Compound; Space group; System; Functional; Remark; Static dielectric constant
Ca2PCl; R-3m; -; GGA-PBEsol; -; 14.1
Sr3BaCl8; Pm-3m; -; GGA-PBEsol; -; 7.9
GaB2N2P; I-4m2; -; GGA-PBEsol; doubtful; 11.7
AlScN2; P-4m2; lattice parameters set to GaAlN2 values; GGA-PBEsol; -; 10.0
Al2AsSb; P-4m2; -; GGA-PBEsol; doubtful; 13.0
Na7LiS4; P-43m; -; GGA-PBEsol; -; 8.0
Sn3SiC4; P-43m; -; GGA-PBEsol; -; 13.2
Mg3PbSe4; P-43m; -; GGA-PBEsol; -; 9.1
LiBePS4; I-4; -; GGA-PBEsol; -; 7.4
rhombohedral tetraaluminium tricarbide; -; +1% biaxial strain in (0001), no Poisson relaxation; GGA-PBEsol; -; 18.0
ZrPtGe; F-43m; -; LDA; -; 20.6
LuYP2O8; I-4m2; -; GGA-PBEsol; -; 9.0